Simulation summary

## orthorhombic ordered Cs0.5Rb0.5Au (Amm2), (110) slab, 12.1 Å thick film
GGA-PBEsol results
electron affinity χ: 2.41 eV

## monoclinic CaOCl (C2/m), sheet, thickness 1 layer
HSE06+D3 results
electron affinity χ: 3.25 eV